crystal; space group; system; method; remark; result; measured
O-site N in amorphous Ga-Zn mixed oxide ([Ga]:[Zn] = 1:5); -; 4-fold O site, pre-defect Zn–O distances 1.90/1.95/1.99/2.06 Å; r2SCAN; "a learned potential made the glass; not checked against measurements, and a related check on crystals missed; one site in one model"; transition level above valence band (+1/-1) 0.32 eV; -
substitutional chlorine on the sulfur sublattice of a suspended 2H-MoS2 monolayer at 2% compressive biaxial strain; -; -; r2SCAN+rVV10; such values missed their lab check; "transition level above valence band (+1/0) 1.21 eV; transition level below conduction band (+1/0) 0.81 eV; transition level relative to the vacuum level (+1/0) -4.89 eV; transition level above valence band (0/-1) 2.13 eV; transition level below conduction band (0/-1) -0.10 eV; transition level relative to the vacuum level (0/-1) -3.97 eV"; -
zinc blende CdS; -; Mo interstitial defect (Mo(i)); r2SCAN with HSE06 band edges; "a lower state may be missing; less sure for a partly filled d or f shell; an unsure finite-size correction"; "transition level above valence band (+4/+3) 0.32 eV; transition level below conduction band (+4/+3) 1.79 eV; transition level above valence band (+3/+2) 1.08 eV; transition level below conduction band (+3/+2) 1.02 eV"; -
c-Si; -; Ge–vacancy pair (Ge(Si)–V(Si)), total spin moment of 1 μB in the -1 charge state and 0 μB in the -2 charge state, with a metastable structure in the -1 charge state; HISS; this method missed its lab check; "transition level above valence band (-1/-2) 1.35 eV; transition level below conduction band (-1/-2) 0.07 eV"; -
tetragonal perovskite PbTiO3; -; Cl on the O site (Cl(O)), substitutional site 1b, coordination number 1 with Ti ligands, mean bond length at the site 1.76 Å; DD-RSH-CAM; this method missed its lab check; "transition level above valence band (+1/0) 2.33 eV; transition level below conduction band (+1/0) 1.55 eV"; -
bixbyite In2O3; -; Bi on the In site (Bi(In)), 6-coordinate In site, mean In–O bond length 2.19 Å, spin-only moments 0 μB (charge +2) and 1 μB (charge +1), charge +2 in a higher-lying local minimum; r2SCAN; this method missed its lab check; "transition level above valence band (+2/+1) 0.93 eV; transition level below conduction band (+2/+1) 0.73 eV"; -
ordered Hf0.5Zr0.5O2; Pc; H–H defect pair (H(i)–H(i)), atomically ordered alloy, global-minimum geometry for each charge state q; HSE06; "the pair may not be bound; not checked against measurements"; "transition level above valence band (+2/0) 3.82 eV; pressure coefficient of the transition level's height above the valence band (+2/0) 2 meV/GPa; pressure coefficient of the transition level's depth below the conduction band (+2/0) 9 meV/GPa"; -
an adatom of Sb on free-standing monolayer 1T-SnS2; -; -; r2SCAN+rVV10; such values missed their lab check; "transition level above valence band (+2/+1) 0.28 eV; transition level below conduction band (+2/+1) 1.67 eV; transition level relative to the vacuum level (+2/+1) -6.83 eV"; -
GeSi3; P-4m2; Ni on Ge's site, an ordered alloy; r2SCAN with HSE06 band edges; "less sure for a partly filled d or f shell; this method missed its lab check"; "transition level above valence band (0/-1) 0.68 eV; transition level below conduction band (0/-1) 0.25 eV"; -
Re substituting for Zr in an isolated β-ZrNCl monolayer; -; -; rev-vdW-DF2; such values missed their lab check; "transition level above valence band (+2/+1) 0.37 eV; transition level below conduction band (+2/+1) 1.54 eV; transition level relative to the vacuum level (+2/+1) -6.51 eV"; -
Ti adatom on freestanding monolayer 1T-HfS2; -; -; r2SCAN+rVV10; such values missed their lab check; "transition level above valence band (-1/-2) 1.97 eV; transition level below conduction band (-1/-2) -0.34 eV; transition level relative to the vacuum level (-1/-2) -4.74 eV"; -
cassiterite (SnO2); -; Mg on the Sn site (Mg(Sn)); HSE06; the host's gap may be too narrow; "transition level above valence band (-1/-2) 1.25 eV; transition level below conduction band (-1/-2) 1.61 eV"; -
an extra Ru atom in amorphous AlN; -; mean over cells' lowest sites; r2SCAN; "not checked against measurements; a learned potential made the glass; charge or spin leaves the guest in some cells; inside a band"; "transition level above valence band (+4/+3) -0.43 eV; transition level above valence band (+3/+2) -0.06 eV"; -
free-standing 1T-PtSe2 monolayer with Os at the Pt site; -; -; r2SCAN+rVV10; such values missed their lab check; "transition level above valence band (-1/-2) 2.11 eV; transition level below conduction band (-1/-2) -0.53 eV; transition level relative to the vacuum level (-1/-2) -3.84 eV"; -
Sb_ad on free-standing ML 2H-WSe2; -; -; r2SCAN+rVV10; such values missed their lab check; "transition level above valence band (+1/0) 0.10 eV; transition level below conduction band (+1/0) 1.60 eV; transition level relative to the vacuum level (+1/0) -5.24 eV; transition level above valence band (0/-1) 1.88 eV; transition level below conduction band (0/-1) -0.18 eV; transition level relative to the vacuum level (0/-1) -3.46 eV"; -
cubic Sc2O3; -; oxygen divacancy (V(O)–V(O)), most stable configuration of each charge state; HSE06; not checked against measurements; "transition level above valence band (0/-1) 5.27 eV; pressure coefficient of the transition level's height above the valence band (0/-1) 10 meV/GPa; pressure coefficient of the transition level's depth below the conduction band (0/-1) -2 meV/GPa"; -
interstitial O in amorphous In-Ga-Zn oxide (In:Ga:Zn = 1:2:1); -; at a site where it rests at charge 0 as a peroxide ion, with O bonded to Zn at 2.08 Å, Ga at 2.17 Å, In at 2.22 Å, and O bonded to Ga at 2.12 Å, In at 2.18 Å; r2SCAN; "a learned potential made the glass; not checked against measurements, and a related check on crystals missed; one site in one model"; transition level above valence band (0/-2) 0.30 eV; -
WO3; P21/c; B on O's site, on the 4e site with 2 W neighbours at a mean 1.91 Å; DD-RSH-CAM; "a lower state may be missing; a less sure level; may be too shallow; an unsure finite-size correction"; "transition level above valence band (+5/+4) 3.19 eV; transition level below conduction band (+5/+4) 0.68 eV"; -
hexagonal GaN; -; F on the N site (F(N)), most stable configuration of each charge state; HSE06; not checked against measurements; "transition level above valence band (+2/0) 2.70 eV; pressure coefficient of the transition level's height above the valence band (+2/0) -3 meV/GPa; pressure coefficient of the transition level's depth below the conduction band (+2/0) 41 meV/GPa"; -
tetragonal GeO2; -; Ru on the Ge site (Ru(Ge)), most stable configuration of each charge state; HSE06; not checked against measurements; "transition level above valence band (+1/0) 0.88 eV; pressure coefficient of the transition level's height above the valence band (+1/0) -2 meV/GPa; pressure coefficient of the transition level's depth below the conduction band (+1/0) 55 meV/GPa"; -
monoclinic HfO2; P21/c; interstitial Ta, net spin 1 μB at charge 0 and 0 μB at charge -1; DD-r2SCAN; -; "transition level above valence band (0/-1) 5.60 eV; transition level below conduction band (0/-1) 0.98 eV"; -
diamond-cubic Ge; Fd-3m; Cr on Ge's site; r2SCAN with HSE06 band edges; "an unsure finite-size correction; spin-orbit coupling matters here, and is left out; less sure for a partly filled d or f shell; this method missed its lab check"; "transition level above valence band (0/-1) 0.35 eV; transition level below conduction band (0/-1) 0.41 eV"; Ge (Fd-3m): defect level above the valence band = 0.12 eV (for Cr, 300 K, acceptor)
wurtzite AlN; P6_3mc; Fe on the Al site (Fe(Al)), most stable configuration of each charge state; DD-r2SCAN; not checked against measurements; "transition level above valence band (+1/0) 0.73 eV; pressure coefficient of the transition level's height above the valence band (+1/0) 7 meV/GPa; pressure coefficient of the transition level's depth below the conduction band (+1/0) 37 meV/GPa"; -
2H-MoSe2; P6_3/mmc; B on the Mo site (B(Mo)); DD-RSH-CAM; "not converged with the cell's size; a lower state may be missing; a charge may not be stable; this method missed its lab check"; "transition level above valence band (+1/0) 0.01 eV; transition level below conduction band (+1/0) 1.38 eV"; -
fluorite CaF2; -; N on the F site (N(F)); G₀W₀@r2SCAN + r2SCAN relaxation energies; "the host's gap may be too narrow; not converged with the cell's size; not checked against measurements"; "transition level above valence band (+2/+1) 3.45 eV; transition level above valence band (-1/-2) 8.87 eV"; -
zinc blende GaAs; F-43m; As–O defect pair (As(Ga)–O(As)), most stable configuration of each charge state; r2SCAN; one charge would lose its carrier to a band; "transition level above valence band (+1/-1) 0.97 eV; pressure coefficient of the transition level's height above the valence band (+1/-1) 4 meV/GPa; pressure coefficient of the transition level's depth below the conduction band (+1/-1) 106 meV/GPa"; -
ferroelectric LiNbO3; -; As on the O site (As(O)); HSE06; "the host's gap is unsure; not checked against measurements"; "transition level above valence band (+3/+1) 3.56 eV; transition level below conduction band (+3/+1) 1.67 eV; transition level above valence band (+1/-1) 4.00 eV; transition level below conduction band (+1/-1) 1.23 eV"; -
tetragonal MgF2; -; Ta on the Mg site (Ta(Mg)); DD-RSH-CAM; "spin-orbit coupling matters here, and is left out; less sure for a partly filled d or f shell; the host's gap may be too wide"; "transition level above valence band (0/-1) 13.69 eV; transition level below conduction band (0/-1) 0.51 eV"; -
alpha-quartz SiO2; -; C interstitial defect (C(i)); HSE06; "a lower state may be missing; the host's gap may be too narrow; this method missed its lab check"; "transition level above valence band (+2/0) 2.82 eV; transition level below conduction band (+2/0) 5.01 eV; transition level above valence band (0/-1) 5.60 eV; transition level below conduction band (0/-1) 2.23 eV; transition level above valence band (-1/-2) 6.87 eV; transition level below conduction band (-1/-2) 0.95 eV"; -
W_ad on free-standing ML 2H-MoTe2; -; -; rev-vdW-DF2; "the same atoms are lower as another defect; its spin or shape changed in this method; such values missed their lab check"; "transition level above valence band (0/-1) 1.28 eV; transition level below conduction band (0/-1) -0.17 eV; transition level relative to the vacuum level (0/-1) -3.80 eV"; -
ordered In0.75Al0.25As; P-43m; Ti on the In site (Ti(In)), chemically ordered alloy; HSE06; "spin-orbit coupling matters here, and is left out; less sure for a partly filled d or f shell; this method missed its lab check"; "transition level above valence band (+1/0) 0.37 eV; transition level below conduction band (+1/0) 0.66 eV"; -
beta-Si3N4; P6_3/m; P on the N site (P(N)), 6h lattice site, first shell of 3 Si atoms, mean neighbour separation 1.74 Å; r2SCAN with HSE06 band edges; "a charge may not be stable; the carriers may be the host's own; the host's gap may be too narrow"; "transition level above valence band (+2/+1) 0.04 eV; transition level below conduction band (+2/+1) 5.72 eV"; -